BiCuPtS3 (space group P212121), Mg on Cu's site by DD-RSH-CAM (remark: further charges may be stable) => (+1/0) CTL above the VBM 1.34 eV, (+1/0) CTL below the CBM 0.00 eV
alpha-quartz silicon(IV) oxide (space group P3<sub>2</sub>21), pair made of O-site C and Si-site As (C<sub>O</sub>–As<sub>Si</sub>) by PBE0 (remark: As_Si–C_O(+4) may not be converged; As_Si–C_O can rearrange into a lower defect; the host may rearrange around As_Si–C_O(+2); the host may rearrange around As_Si–C_O(+4)) => (+4/+2) CTL above the VBM 0.94 eV